DFT results

Compound  System  Method  Result
isolated As⁰–Kr⁰ atom pair  putative electronic ground state  scalar-relativistic r2SCAN  HOMO eigenvalue at an interatomic distance of 2.2 Å -4.00 eV; HOMO eigenvalue at an interatomic distance of 2.4 Å -4.13 eV; HOMO eigenvalue at an interatomic distance of 2.6 Å -4.68 eV; HOMO eigenvalue at an interatomic distance of 2.8 Å -5.21 eV; HOMO eigenvalue at an interatomic distance of 3 Å -5.59 eV; HOMO eigenvalue at an interatomic distance of 3.25 Å -5.91 eV
isolated Kr⁰–La⁰ atom pair  putative electronic ground state  scalar-relativistic r2SCAN  HOMO eigenvalue at an interatomic distance of 2.4 Å -2.58 eV; HOMO eigenvalue at an interatomic distance of 2.6 Å -2.72 eV; HOMO eigenvalue at an interatomic distance of 2.8 Å -2.85 eV; HOMO eigenvalue at an interatomic distance of 3 Å -2.61 eV; HOMO eigenvalue at an interatomic distance of 3.25 Å -2.72 eV; HOMO eigenvalue at an interatomic distance of 3.5 Å -2.80 eV
an isolated pair of neutral Cd and Cs atoms  lowest electronic state found  scalar-relativistic r2SCAN  HOMO eigenvalue at an interatomic distance of 1.4 Å -2.55 eV; HOMO eigenvalue at an interatomic distance of 1.5 Å -2.53 eV; HOMO eigenvalue at an interatomic distance of 1.6 Å -2.49 eV; HOMO eigenvalue at an interatomic distance of 1.8 Å -2.37 eV; HOMO eigenvalue at an interatomic distance of 2 Å -2.22 eV; HOMO eigenvalue at an interatomic distance of 2.2 Å -2.07 eV
isolated Rb⁰–Hf⁰ atom pair  putative electronic ground state  scalar-relativistic r2SCAN  HOMO eigenvalue at an interatomic distance of 0.8 Å -3.54 eV; HOMO eigenvalue at an interatomic distance of 0.9 Å -3.46 eV; HOMO eigenvalue at an interatomic distance of 1 Å -3.68 eV; HOMO eigenvalue at an interatomic distance of 1.1 Å -3.82 eV; HOMO eigenvalue at an interatomic distance of 1.2 Å -3.41 eV; HOMO eigenvalue at an interatomic distance of 1.3 Å -3.28 eV
isolated Mg⁰–Ir⁰ atom pair  putative electronic ground state  scalar-relativistic r2SCAN  HOMO eigenvalue at an interatomic distance of 0.6 Å -5.09 eV; HOMO eigenvalue at an interatomic distance of 0.7 Å -4.78 eV; HOMO eigenvalue at an interatomic distance of 0.8 Å -4.30 eV; HOMO eigenvalue at an interatomic distance of 0.9 Å -3.83 eV; HOMO eigenvalue at an interatomic distance of 1 Å -3.63 eV; HOMO eigenvalue at an interatomic distance of 1.1 Å -3.55 eV
an isolated pair of neutral Li and Nb atoms  lowest electronic state found  scalar-relativistic r2SCAN  HOMO eigenvalue at an interatomic distance of 0.8 Å -4.93 eV; HOMO eigenvalue at an interatomic distance of 0.9 Å -4.85 eV; HOMO eigenvalue at an interatomic distance of 1 Å -4.74 eV; HOMO eigenvalue at an interatomic distance of 1.1 Å -4.65 eV; HOMO eigenvalue at an interatomic distance of 1.2 Å -4.56 eV; HOMO eigenvalue at an interatomic distance of 1.3 Å -3.55 eV
isolated Si⁰–Rb⁰ atom pair  putative electronic ground state  scalar-relativistic r2SCAN  HOMO eigenvalue at an interatomic distance of 1.8 Å -2.83 eV; HOMO eigenvalue at an interatomic distance of 2 Å -2.74 eV; HOMO eigenvalue at an interatomic distance of 2.2 Å -2.89 eV; HOMO eigenvalue at an interatomic distance of 2.4 Å -3.10 eV; HOMO eigenvalue at an interatomic distance of 2.6 Å -3.27 eV
isolated Br⁰–Sn⁰ atom pair  putative electronic ground state  scalar-relativistic r2SCAN  HOMO eigenvalue at an interatomic distance of 0.3 Å -3.52 eV; HOMO eigenvalue at an interatomic distance of 0.35 Å -2.28 eV; HOMO eigenvalue at an interatomic distance of 0.4 Å -2.13 eV; HOMO eigenvalue at an interatomic distance of 0.45 Å -2.94 eV; HOMO eigenvalue at an interatomic distance of 0.5 Å -2.48 eV; HOMO eigenvalue at an interatomic distance of 0.6 Å -3.08 eV
isolated B⁰–Ar⁰ atom pair  putative electronic ground state  scalar-relativistic r2SCAN  HOMO eigenvalue at an interatomic distance of 2.2 Å -4.04 eV; HOMO eigenvalue at an interatomic distance of 2.4 Å -4.19 eV; HOMO eigenvalue at an interatomic distance of 2.6 Å -4.32 eV; HOMO eigenvalue at an interatomic distance of 2.8 Å -4.41 eV; HOMO eigenvalue at an interatomic distance of 3 Å -4.48 eV
isolated Ni⁰–Ba⁰ atom pair  putative electronic ground state  scalar-relativistic r2SCAN  HOMO eigenvalue at an interatomic distance of 1.3 Å -3.14 eV; HOMO eigenvalue at an interatomic distance of 1.4 Å -3.11 eV; HOMO eigenvalue at an interatomic distance of 1.5 Å -3.10 eV; HOMO eigenvalue at an interatomic distance of 1.6 Å -3.11 eV; HOMO eigenvalue at an interatomic distance of 1.8 Å -3.18 eV; HOMO eigenvalue at an interatomic distance of 2 Å -3.28 eV
isolated Rh⁰–Xe⁰ atom pair  putative electronic ground state  scalar-relativistic r2SCAN  HOMO eigenvalue at an interatomic distance of 0.8 Å -1.80 eV; HOMO eigenvalue at an interatomic distance of 0.9 Å -1.89 eV; HOMO eigenvalue at an interatomic distance of 1 Å -3.46 eV; HOMO eigenvalue at an interatomic distance of 1.1 Å -4.76 eV; HOMO eigenvalue at an interatomic distance of 1.2 Å -5.58 eV; HOMO eigenvalue at an interatomic distance of 1.3 Å -5.58 eV
isolated Ti⁰–Mo⁰ atom pair  putative electronic ground state  scalar-relativistic r2SCAN  HOMO eigenvalue at an interatomic distance of 0.6 Å -3.21 eV; HOMO eigenvalue at an interatomic distance of 0.7 Å -3.01 eV; HOMO eigenvalue at an interatomic distance of 0.8 Å -3.28 eV; HOMO eigenvalue at an interatomic distance of 0.9 Å -4.50 eV; HOMO eigenvalue at an interatomic distance of 1 Å -5.70 eV; HOMO eigenvalue at an interatomic distance of 1.1 Å -4.62 eV
isolated Be⁰–W⁰ atom pair  putative electronic ground state  scalar-relativistic r2SCAN  HOMO eigenvalue at an interatomic distance of 0.45 Å -5.31 eV; HOMO eigenvalue at an interatomic distance of 0.5 Å -4.82 eV; HOMO eigenvalue at an interatomic distance of 0.6 Å -4.20 eV; HOMO eigenvalue at an interatomic distance of 0.7 Å -3.92 eV; HOMO eigenvalue at an interatomic distance of 0.8 Å -3.84 eV; HOMO eigenvalue at an interatomic distance of 0.9 Å -3.87 eV
isolated Sc⁰–Ru⁰ atom pair  putative electronic ground state  scalar-relativistic r2SCAN  HOMO eigenvalue at an interatomic distance of 0.25 Å -6.38 eV; HOMO eigenvalue at an interatomic distance of 0.3 Å -6.65 eV; HOMO eigenvalue at an interatomic distance of 0.35 Å -5.51 eV; HOMO eigenvalue at an interatomic distance of 0.4 Å -5.77 eV; HOMO eigenvalue at an interatomic distance of 0.45 Å -3.94 eV; HOMO eigenvalue at an interatomic distance of 0.5 Å -1.61 eV
isolated Ni⁰–I⁰ atom pair  putative electronic ground state  scalar-relativistic r2SCAN  HOMO eigenvalue at an interatomic distance of 2.2 Å -5.46 eV
isolated Rh⁰–Bi⁰ atom pair  putative electronic ground state  scalar-relativistic r2SCAN  HOMO eigenvalue at an interatomic distance of 0.4 Å -5.25 eV; HOMO eigenvalue at an interatomic distance of 0.45 Å -5.49 eV; HOMO eigenvalue at an interatomic distance of 0.5 Å -5.14 eV; HOMO eigenvalue at an interatomic distance of 0.6 Å -3.18 eV; HOMO eigenvalue at an interatomic distance of 0.7 Å -3.18 eV; HOMO eigenvalue at an interatomic distance of 0.8 Å -4.17 eV